First-principles data

KNbO3 in Amm2, neutral Li interstitial, 30-atom cell, from the pure elements; SevenNet-l3i5 (machine-learned potential); ΔEf -0.6 eV
WMo3SeTe7 in P3m1, neutral Te vacancy (site 1 of 7), 36-atom cell, from the pure elements; rVV10; ΔEf 1.9 eV
Mo₆PtAl intermetallic in Pm-3, neutral Pt-on-Al antisite defect, 32-atom supercell, referenced to the pure elements; GGA-PBEsol; ΔEf 0.7 eV
TaNbW5Mo in R3m, neutral W vacancy (next to 1 Mo, 1 Nb, 3 Ta and 9 W), 32-atom cell, from the pure elements; PET-OMAD-S (machine-learned potential); ΔEf 3.2 eV
ScLiSn intermetallic in F-43m, neutral Sn-on-Sc antisite defect, 24-atom supercell, referenced to the pure elements; GGA-PBE; ΔEf 1.3 eV
TlPbI3 in Cmcm, neutral I vacancy (site 2 of 2), 30-atom cell, from the pure elements; AM05 (remark: doubtful: it includes the strain energy of another functional's geometry); ΔEf 2.3 eV
SnHfS₂Se₂ in Pm, neutral Hf self-interstitial, 24-atom supercell, referenced to the pure elements; GGA-PBE (remark: doubtful: it includes the strain energy of another functional's geometry); ΔEf -2.9 eV
AlGaNAs in P3m1, neutral Al-on-Ga antisite defect, 36-atom supercell, referenced to the pure elements; SevenNet-l3i5 (machine-learned potential); ΔEf -0.7 eV
lithium chloride in Immm, neutral Xe at an interstitial site, -2% biaxial (110) strain, 32-atom supercell, Li-rich conditions; GGA-PBEsol; ΔEf 5.7 eV
rhombohedral germanium telluride, neutral Ge vacancy, 32-site supercell, μ_Te at the Te-rich limit; r²SCAN; ΔEf 0.6 eV
Hf₂ZrTiO₈ (hafnium zirconium titanium oxide) in I-42m, neutral Zr-on-Hf antisite defect, 24-atom supercell, referenced to the pure elements; GGA-PBEsol (remark: doubtful); ΔEf 0.3 eV
Ge3N4 in I-43d, neutral N vacancy, 28-atom cell, Ge-rich; GGA-PBEsol; ΔEf 2.5 eV